Computed values

reaction Sc(Me-amd)Cp2* → ScCp2* + Me-amd* on Al/Sc-terminated Al3Sc(111), Me-amd: N,N'-dimethylacetamidinate by rev-vdW-DF2 (remark: this method puts whole depositions too far uphill) => reaction energy (each species adsorbed separately) -0.49 eV
SiN(C(CH3)(NCH3))(CH3) adsorbed on Ru/Si-terminated CsCl-type RuSi(110) by rev-vdW-DF2 => shortest bond from adsorbate N to surface Si 1.94 Å, shortest bond from adsorbate Si to surface Ru 2.29 Å, shortest bond from adsorbate Si to surface Si 2.58 Å, longest C-N bond length within the adsorbate 1.47 Å, C-C bond length within the adsorbate 1.50 Å, N-Si bond length within the adsorbate 1.82 Å
amorphous InGaZnO4 of low density (5.24 g/cm³), Zn atom (bonded to 4 O; to 5 O without the defect; 2.42 Å from the defect) at an O vacancy holding two H (charge 0; as two H on metals; the missing O was bonded to 2 In and 2 Zn; nearest metals Zn at 2.1 Å, In at 2.2 Å, Zn at 2.6 Å, In at 3.2 Å and Ga at 3.4 Å) by HSE06 on r²SCAN geometries (remark: such values missed their lab check; a learned potential made the glass; includes a lasting rearrangement of the glass) => quadrupole coupling C_Q of ⁶⁷Zn 34.5 MHz
4H-SiC(0001) slab with one H adsorbed on every first-layer Si atom, band of the antisymmetric Mo-O stretch of O bonded to Mo (one mode per cell) at the reacting site after the step Si-H* + MoO2Cl2 → Si-MoO2Cl* + HCl, 1.0 nm² cell by DFT-PBEsol (remark: the product may have lower forms) => harmonic wavenumber 974 cm-1
organosilicate glass (SiCOH) with one methyl group to each Si (modelled as Si22C22O33H66), reaction Si-CH3 + HCl → Si-Cl + CH4 of one molecule with one Si-CH3 bond, at one 1.84 Å bond picked as typical, with the attacked Si bonded to 3 O and 1 C, and the leaving C to 3 H and 1 Si at angles of 109°, 112° and 112° to the bond by transition-state theory on r²SCAN+rVV10 (remark: not checked against measurements; the glass is a bond-switching model; may be several orders of magnitude too high; no tunnelling or back reaction) => log10 of the rate constant in s⁻¹ (once the molecule is beside the bond, 25 °C) -23.2, log10 of the rate per bond in s⁻¹ (in equilibrium with the gas at 1 bar, 25 °C) -23.3
self-trapped holes (a peroxide at charge +2) in amorphous In-Ga-Zn oxide (In:Ga:Zn = 3:1:2), on atoms within a few Å of an O site at the top of the valence band, originally bonded to Zn at 1.95 Å, Zn at 2.00 Å, In at 2.08 Å, Zn at 2.39 Å by DD-PBE0 (remark: a learned potential made the glass; not checked against measurements, and a related check on crystals missed; a single hole may be bound too weakly; one site in one model) => effective correlation energy U -1.60 eV
gas-phase reaction PMe2(SiH3) → PMe2 + SiH3 by PBE0-D3(BJ) => P-Si distance to the leaving ligand in the reactant 2.246 Å, total Wiberg-Mayer bond order to the leaving ligand 0.99, relaxed force constant of the bond that breaks 191 N/m, Bader charge on the leaving ligand in the reactant 0.52 e, electronic dissociation energy to unrelaxed fragments 291 kJ/mol
the reaction Al(CH3CH(CH2)CH3)2* + RuCl4* → Al(CH3CH(CH2)CH3)2Cl* + RuCl3* on Al-terminated RuAl(100) by r²SCAN+rVV10//rev-vdW-DF2 (remark: this method puts whole depositions too far uphill; a bond is so stretched that an adsorbate may be little more than its pieces) => reaction energy (each species adsorbed separately) -0.59 eV
β-gallium oxide, Ga-site Be, in its lowest form at each charge by DFT-r2SCAN (remark: the supercell may bias an open shell's anisotropy; not checked against measurements) => slope of the formation energy with tensile biaxial strain in the (001) plane (charge 0) 124 meV/%, slope of the formation energy with tensile strain under uniaxial stress along [100] (charge 0) 21 meV/%
low-k organosilicate glass (SiCOH) with a 1:3 CH3:Si ratio (Si30C10O55H30 supercell), reaction Si-CH3 + NH3 → Si-NH2 + CH4 of one molecule with one Si-CH3 bond, at one 1.83 Å bond picked for a low transition state, with the attacked Si bonded to 3 O and 1 C, and the leaving C to 3 H and 1 Si at angles of 110°, 111° and 112° to the bond by r²SCAN+rVV10 (remark: this method missed its lab check on reaction energies; the glass is a bond-switching model) => free energy of reaction (each gas at 1 bar, with the by-product removed to the gas, 25 °C) -0.79 eV, free energy of reaction (each gas at 1 bar, with the by-product removed to the gas, 400 °C) -0.75 eV, free energy of reaction (each gas at 1 bar, with the by-product removed to the gas, 900 °C) -0.71 eV
gaseous ZnEt(NHMe), name: ethyl(methylamido)zinc by ωB97X-D3(BJ) => zero-point energy 3.219 eV
silicon-I, Nb interstitial, net spin 2 μB at charge +1 and 1 μB at charge 0 by HSE06 + one-dimensional multiphonon theory (remark: the carrier changes its orbital on the way; from an extrapolated curve; other routes probably dominate; such values missed their lab check badly, and real capture can be far faster) => direct multiphonon capture cross-section at 300 K (electron capture at charge +1) 9.4e-21 cm², direct multiphonon capture cross-section at 150 K (electron capture at charge +1) 2e-22 cm², direct multiphonon capture cross-section at 450 K (electron capture at charge +1) 1.7e-19 cm², direct multiphonon capture coefficient at 300 K (electron capture at charge +1) 2e-13 cm³/s, activation energy of the capture cross-section near 300 K (electron capture at charge +1) 0.18 eV, direct multiphonon capture cross-section at 300 K (hole capture at charge 0) 1.9e-23 cm²